At the r²SCAN level, tetragonal ordered MnAlSi0.75Ge0.25 (I4mm, No. 107) (spin-polarized, FM) shows a density of states within about 0.4 eV of the Fermi energy of 0.320 states/eV per atom, a spin polarisation of the electronic states near the Fermi level of 24.19 % and a maximum spin magnetic moment on a single atom of 2.340 μB. According to r²SCAN, cubic AgSbAs (P213, No. 198) (P = 1 GPa) has a density of states within about 0.4 eV of the Fermi energy of 0.436 states/eV per atom.